When Mo2VReTe8 [Imm2] (+2% biaxial strain in the (010) plane, other dimensions held) is calculated with rev-vdW-DF2, the energy relative to the unstrained cell is 9.169 meV/atom and the mean in-plane stress, positive in tension is 2.847 GPa.

We ran PET-OMat-S (machine-learned potential) on Ni2Cu [P-3m1] (-1.5% biaxial strain in the (0001) plane) and found that its energy relative to the unstrained cell is 6.350 meV/atom and its mean in-plane stress, positive in tension is -6.352 GPa.

We ran PET-MAD-S 1.6 (machine-learned potential) on AlCuHg2Se4 [Cm] (+1% uniaxial strain along [001]) and found that its energy relative to the unstrained cell is 0.324 meV/atom and its uniaxial stress, positive in tension is 0.379 GPa.

We ran MACE-MPA-0 (machine-learned potential) on TaNiGa [Cmcm] (-1% biaxial strain in the (010) plane) and found that its energy relative to the unstrained cell is 1.554 meV/atom and its mean in-plane stress, positive in tension is -1.753 GPa.

We ran PET-OMAD-S+D3(BJ) (machine-learned potential) on δ-GaSe [P63mc] (+2.4% uniaxial strain along [1-100], other dimensions held) and found that its energy relative to the unstrained cell is 3.852 meV/atom and its uniaxial stress, positive in tension is 2.189 GPa.

When CoNb2 [P-3m1] (-3% biaxial strain in the (0001) plane) is calculated with PBEsol, the energy relative to the unstrained cell is 25.11 meV/atom and the mean in-plane stress, positive in tension is -8.761 GPa.

We ran r2SCAN on AgCu8 [P-31m] (-0.5% uniaxial strain along [1-100]) and found that its energy relative to the unstrained cell is 0.234 meV/atom and its uniaxial stress, positive in tension is -0.916 GPa.

When Li2SnF6 [P321] (+1% biaxial strain in the (10-10) plane) is calculated with MACE-MPA-0 (machine-learned potential), the energy relative to the unstrained cell is 0.409 meV/atom and the mean in-plane stress, positive in tension is 0.497 GPa.

We ran CHGNet 0.3.0 (machine-learned potential) on AlAs3Ga3P [P3m1] (+2% biaxial strain in the (10-10) plane) and found that its energy relative to the unstrained cell is 3.448 meV/atom and its mean in-plane stress, positive in tension is 1.268 GPa.

We ran PET-OMat-S (machine-learned potential) on SSr4Te3 [Pm-3m] (+1% uniaxial strain along [001]) and found that its energy relative to the unstrained cell is 0.800 meV/atom and its uniaxial stress, positive in tension is 0.708 GPa.

We ran r2SCAN on tetragonal zircon BiVO4 [I41/amd] (+2.25% uniaxial strain along [001], other dimensions held) and found that its energy relative to the unstrained cell is 5.653 meV/atom and its uniaxial stress, positive in tension is 5.803 GPa.

When akimotoite (MgSiO3) [R-3] (-4.5% uniaxial strain along [1-100], other dimensions held) is calculated with rigid-ion Morse (force field), the energy relative to the unstrained cell is 24.66 meV/atom and the uniaxial stress, positive in tension is -20.23 GPa.

When CdSeTe4Zn4 [Cm] (+1.2% shear strain between [0001] and [1-100]) is calculated with Stillinger-Weber (force field), the energy relative to the unstrained cell is 0.284 meV/atom and the shear stress is 0.269 GPa.

We ran MACE-MPA-0 (machine-learned potential) on CoGaGe [P4/nmm] (-2.4% biaxial strain in the (001) plane) and found that its energy relative to the unstrained cell is 11.34 meV/atom and its mean in-plane stress, positive in tension is -5.529 GPa.

When Rb3ErV2O8 [P-3m1] (+1.2% biaxial strain in the (11-20) plane) is calculated with CHGNet 0.3.0 (machine-learned potential) (remark: not the ground state), the energy relative to the unstrained cell is 1.160 meV/atom and the mean in-plane stress, positive in tension is 0.840 GPa.

We ran PET-OMat-S (machine-learned potential) on InN3ScY [Imm2] (+1.5% uniaxial strain along [001], other dimensions held) and found that its energy relative to the unstrained cell is 2.688 meV/atom and its uniaxial stress, positive in tension is 4.340 GPa.

We ran r2SCAN on F6KP [R-3] (+3.6% shear strain between [0001] and [11-20]) and found that its energy relative to the unstrained cell is 0.465 meV/atom and its shear stress is 0.300 GPa.

We ran PBEsol on CoF6Rb2 [Fm-3m] (-1.2% uniaxial strain along [001]) (remark: doubtful) and found that its energy relative to the unstrained cell is 0.133 meV/atom and its uniaxial stress, positive in tension is -0.240 GPa.

We ran PET-OMat-S (machine-learned potential) on scheelite-type O4ScV [I41/a] (-0.8% uniaxial strain along [110]) and found that its energy relative to the unstrained cell is 0.076 meV/atom and its uniaxial stress, positive in tension is -0.295 GPa.

When Hg3MgSe3Te [P3m1] (-3% biaxial strain in the (11-20) plane) is calculated with r2SCAN, the energy relative to the unstrained cell is 9.911 meV/atom and the mean in-plane stress, positive in tension is -1.643 GPa.

When Co11NiRu2Zn2 [I4/mmm] (+1% biaxial strain in the (001) plane) is calculated with PET-OMat-S (machine-learned potential), the energy relative to the unstrained cell is 1.412 meV/atom and the mean in-plane stress, positive in tension is 1.831 GPa.

When AsBiK6 [P-6m2] (-0.5% biaxial strain in the (10-10) plane) is calculated with PBEsol, the energy relative to the unstrained cell is 0.170 meV/atom and the mean in-plane stress, positive in tension is -0.122 GPa.

When Ga2In5PSb6 [R3m] (+2% biaxial strain in the (0001) plane) is calculated with MACE-MPA-0+D3(BJ) (machine-learned potential), the energy relative to the unstrained cell is 7.148 meV/atom and the mean in-plane stress, positive in tension is 1.778 GPa.

When PdSn3 [Pmmn] (-1% biaxial strain in the (001) plane) is calculated with r2SCAN, the energy relative to the unstrained cell is 1.469 meV/atom and the mean in-plane stress, positive in tension is -0.860 GPa.